{"compound": "SnNiF4", "space_group": "P-1", "system": "temperature: 60", "method": "r2SCAN+U", "Γ_4ph/Γ_total of heat-carrying phonons at 60 K (r2SCAN+U, BTE) [%]": 10.0, "phonon mean free path at 50% cumulative lattice thermal conductivity at 60 K (BTE, r2SCAN+U) [nm]": 127.9}